TaF₅(ads) → TaF₄(ads) + F(ads) on Al-terminated Al₃Ta(110), C₂H₅-precovered at 2.9 nm⁻² (simulation cell of 1.4 nm² in the surface plane) was studied in harmonic transition-state theory on RPBE//rev-vdW-DF2, where its log10 of the rate constant of the forward reaction in s⁻¹ at 200 °C equals 12.4, its log10 of the rate constant of the forward reaction in s⁻¹ at 300 °C equals 12.5, its log10 of the rate constant of the forward reaction in s⁻¹ at 400 °C equals 12.5, its 300 °C reverse rate constant per site at unit coverages, log10(k/s⁻¹) equals 9.9 and its log10(reaction probability per collision from the gas) at 300 °C, site blocking by the layer ignored equals -0.6.
A Si atom (in SiH2; bonded to 2 H, and to 3 Co of the surface) of the adsorbed product of the step SiH2Cl* → SiH2* + Cl* (earlier: SiH2Cl2 dissociates at its bond to Cl) on bare (0001)-oriented cobalt surface (adsorbed at a surface density of 1.19 × 10¹⁴ per cm²) was studied in r2SCAN on r2SCAN+rVV10 geometries (remark: the product may have lower forms), where its Bader charge on Si in the ground state equals 1.30 e, its QTAIM charge of Si in the presence of the core hole, including the hole's charge equals 0.22 e and its Bader electron gain ΔN of the adsorbate in response to core ionization (overestimates the transferred charge) equals 1.45.
Within r2SCAN on HSE06 geometries, antisite N on the B sublattice (N(B)) in h-BN (at the measured lattice, charge +1, spin 1/2, about D3h symmetry, nucleus: N with 3 N at 1.38 Å, part of the defect and with the most spin) is found to have a ¹⁴N nuclear quadrupole coupling constant of -6.16 MHz and a ∫(ρ↑ − ρ↓) dV over the atom's Voronoi cell of 0.453 electrons.
Bi on a lattice site (Bi(Hf)) in Hf in P6₃/mmc, #194 was studied in optB86b-vdW on r2SCAN geometries (remark: not checked against measurements), where its heat of solution of Bi from bulk bismuth equals -0.04 eV.
O in-diffusion at Si/Ti-terminated Ti₅Si₃(0001) (2.1 × 10¹⁴ O atoms/cm², from the preferred adsorption site to the preferred site up to 2.15 Å below the surface) was studied in BEEF-vdW on rescaled rev-vdW-DF2 geometries (remark: not checked against measurements), where its Ea (overall, without ZPE) equals 1.24 eV.
Within HISS, antisite In on the P sublattice (In(P)) in InP (spin-polarized, total moment 0 μB at charge state +4 and 1 μB at charge state +3) (remark: one charge is never the lowest (negative U); such values missed their lab check) is found to have a lattice relaxation energy in charge state +4, starting from the relaxed structure of charge state +3 of 0.60 eV, a Huang–Rhys factor on the q = +4 potential energy surface, starting from the q = +3 structure of 52, a 1D effective phonon energy ħΩ, charge +4, +4/+3 CCD of 11 meV, a lattice relaxation energy in charge state +3, starting from the relaxed structure of charge state +4 of 0.55 eV, a Huang–Rhys factor on the q = +3 potential energy surface, starting from the q = +4 structure of 56 and a 1D effective phonon energy ħΩ, charge +3, +4/+3 CCD of 9 meV.
Within r2SCAN+rVV10 with HSE06 band edges, C at an interstitial site (Cᵢ) in Bi₃SbTe₆ in R3̄m, #166 (alloy with an ordered atomic arrangement) (remark: a lower state may be missing; a further charge may be stable; this method missed its lab check) is found to have a lowest thermodynamically stable charge state of -2 e.
CH₃ adsorbed on the Mo(321) surface with 1.8 preadsorbed acetylacetonate ligands per nm² (1.67 nm² cell, acac: acetylacetonate) was studied in rev-vdW-DF2 (remark: this method missed its lab check on clean surfaces; the layer has a lower arrangement that the search missed; the clean surface's cell may differ in width), where its adsorption energy penalty vs. the clean surface (positive = weaker binding) equals 0.02 eV.
Ru at an interstitial site (Ruᵢ) in 1T-HfS₂ was studied in r2SCAN+rVV10, where its nearest-neighbor Ru-S distance (charge state +2) equals 2.46 Å, its nearest-neighbor Ru-S distance (charge state +1) equals 2.46 Å, its nearest-neighbor Ru-S distance (charge state 0) equals 2.32 Å, its nearest-neighbor Ru-S distance (charge state -1) equals 2.31 Å and its nearest-neighbor Ru-S distance (charge state -2) equals 2.29 Å.
A C atom (in C7H9O3Ru; bonded to H, 2 C and Ru; one of 2 alike) of the adsorbed product of the step O-Ru(EtCp)* + O3 → O-Ru(EtCpO3)* (earlier: Ru(EtCp)(dmpd) binds at O-H and loses dmpd as Hdmpd; dmpd = 2,4-dimethylpentadienyl) on silanol-terminated SiO₂ (α-cristobalite, (101) face) with 4.9 single ≡Si–OH sites per nm² (adsorbed at a surface density of 0.61 × 10¹⁴ per cm²) was studied in r2SCAN ΔSCF on r2SCAN+rVV10 geometries (remark: its lab check passed, but had no case like this; the product may have lower forms), where its EB(C 1s) (adsorbate-free surface E_vac = 0, calibrated to one experimental line) equals 290.19 eV.
Within HSE06 ΔSCF on r2SCAN+rVV10 geometries, a Cl atom (in AlCl; bonded to Al) of the adsorbed product of the step O-H* + O-AlMeCl* → (O)2AlCl* + CH4 (earlier: AlMe2Cl monomer binds at O-H and loses Me as CH4) on amorphous Ta₂O₅ with 4.7 OH groups/nm² (adsorbed at a surface density of 0.79 × 10¹⁴ per cm²) (remark: not checked against measurements; one small patch, and a learned potential made the glass; the surface is metastable, as it has a lower form; the product may have lower forms) is found to have a ΔBE Cl 2p3/2 vs. gaseous AlMe2Cl reference (Cl bonded to Al) of -1.09 eV.
Within r2SCAN+rVV10, diamond(100)-(2×1), with one H on each dimer atom, after replacing 4.0 H per nm² by F (1.01 nm² cell) is found to have a q_C from Bader analysis before modification, averaged over surface C that will bond to 1 added F of 0.01 e, an average Bader charge on surface C atoms with 1 added F, after surface modification of 0.54 e, an average initial length of the C–C back bonds left unbroken by the modification, for surface C atoms that bond to 1 added F of 1.566 Å and an average backbond length to C after the modification for surface C bound to 1 of the added F (intact backbonds only) of 1.558 Å.